First-principles data

## fcc Cu Σ11 (113)[1-10] symmetric tilt grain boundary containing Ti solute, 0.85 nm² per solute atom
GGA-PBEsol results
remark: the same calculation in r2SCAN missed its lab check
energy change on moving the solute from a substitutional site in bulk Cu to the most stable segregation site: -0.18 eV